When an In atom (bonded to 5 O; 3.28 Å from the defect) at an O vacancy holding two H (charge 0; as two H on metals; the missing O was bonded to 3 In and 1 Ga; nearest metals Ga at 1.9 Å, In at 2.3 Å, In at 2.4 Å, In at 2.8 Å and In at 3.6 Å) in reduced-density amorphous InGaZnO4 (ρ = 5.53 g cm⁻³) is calculated with DFT (r2SCAN) (remark: such values missed their lab check, which had only other elements; a learned potential made the glass; includes a lasting rearrangement of the glass), the ¹¹⁵In quadrupolar coupling constant C_Q is 171 MHz and the quadrupolar asymmetry is 0.40.